First-principles data

Neutral V(O) (next to 4 Sc) in Sc3AuO6 (P-1, no. 2) (vs. pure elements, 30 atoms/cell) was studied in SevenNet-0 (machine-learned potential), where its formation energy equals 1.77 eV.
Within r²SCAN+D3(BJ), Ge(In) in Nb2Ir2In (P4/mbm, no. 127) (on 1 of 6 sublattice sites) is found to have a substitution energy of 0.65 eV.
The (1 0 0) face of Ca2Zn3 (Immm, no. 71) (4.4 Å thick film) was studied in r²SCAN (remark: doubtful), where its density of states within about 0.2 eV of the Fermi level equals 0.960 states/eV per atom.
RhBiS2 (R-3m) was studied in HSE06, where its density of states within about 0.4 eV of the Fermi level equals 0.128 states/eV per atom, its shear modulus (Hill average) equals 24.88 GPa, its Young's modulus (Hill average) equals 68.69 GPa, its elastic constant C11 equals 147.2 GPa, its elastic constant C12 equals 72.17 GPa and its elastic constant C13 equals 51.73 GPa.
Within r²SCAN, ScNi4Ga (F-43m, no. 216) is found to have a lattice constant a of 6.703 Å.
Gd(Bi) in Bi2Si3O9 (P6_3/m, no. 176) (on 1 of 4 sublattice sites) was studied in r²SCAN, where its net spin moment of the cell equals 7 μB and its largest spin moment on one atom equals 6.753 μB.
Within GW (G0W0@r²SCAN), the (1 1 0) face of NaCl-type lithium iodide (8.4 Å thick film) is found to have a theoretical smallest direct gap of 6.527 eV. Experiment gives bulk LiI (NaCl structure, Fm-3m) a band gap of 6.1 eV.
Within r²SCAN, neutral Ni(Ca) in CaLaNi4In2 (Pmm2, no. 25) (32 atoms/cell) is found to have a mean outward shift of the defect site's first shell of neighbours of -0.127 Å and a largest shift of a host atom of 0.345 Å.
Within PET-OMat-S (machine-learned potential), the (11-20) face of Mo3MnAl2C2 (P3m1, no. 156) (7.4 Å thick film) is found to have a surface energy of 2.35 J/m².
Within r²SCAN, neutral V(Pd) in PtPd2Cu9 (P4/mmm, no. 123) (48 atoms/cell) is found to have a density of states within about 0.4 eV of the Fermi level of 0.365 states/eV per atom.
Within HSEsol, the (0 1 0) face of Au3In2Sb (Cmcm, no. 63) (11.1 Å thick film) (remark: doubtful: it includes the strain energy of another functional's geometry) is found to have a surface energy of 0.74 J/m².
Within MACE-MPA-0 (machine-learned potential), a neutral Cu interstitial in CsAcSSe (R3m) (28-atom cell, from the pure elements) is found to have a formation energy of 1.15 eV.
Within r²SCAN+D3(BJ), ordered ZrBr0.5Cl1.5I2 (P1, no. 1) (remark: doubtful) is found to have an electron effective mass of 2.88 electron masses.
ordered Mg0.5Cd0.25Zn0.25Te (R3m, no. 160) was studied in MACE-MPA-0 (machine-learned potential), where its shear modulus (Hill average) equals 13.42 GPa, its Young's modulus (Hill average) equals 35.88 GPa, its elastic constant C11 equals 57.87 GPa, its elastic constant C12 equals 27.19 GPa, its elastic constant C13 equals 23.43 GPa and its elastic constant C33 equals 66.02 GPa.
Within PBEsol, the (1 0 0) face of La2TaN3O (Immm, no. 71) (9.9 Å thick film) is found to have an ionization energy of 3.06 eV.
Within HISS, In(Si) in CdSnSiO5 (C2/c, no. 15) (on 1 of 4 sublattice sites) is found to have a theoretical widest gap near the Fermi level of 2.344 eV, a theoretical gap between filled and empty levels of 1.995 eV, a net spin moment of the cell of 1 μB and a largest spin moment on one atom of 0.457 μB.